Calculated properties

| crystal | case | theory | ground-state Bader charge of Ir [e] | final-state partial charge on Ir from Bader analysis, including the charge of the core hole [e] |
|---|---|---|---|---|
| (111) surface of iridium with 25% of its fcc hollows occupied by oxygen in a 2×2 superstructure | surface Ir atom (bonded to 9 Ir, and to N of the adsorbate; 1.0 Å below the adsorbate-free surface's top heavy atom) beside intact adsorbed NO, coverage 0.98 per nm² | r2SCAN on r2SCAN+rVV10 geometries | 0.28 | 0.09 |